[HSE06+D3(BJ)] TeSe2 (space group C2), Ga substituting for Te, 1 in 8: substitution energy E_sub = -0.6 eV
[r²SCAN] NaCrF6 (sodium chromium fluoride) (space group Fm-3m, no. 225), substitutional strontium on the sodium site, 1 of 4 replaced (remark: doubtful: the run may have ended in a false, metastable or unconverged electronic or spin state): substitution energy E_sub = -5.7 eV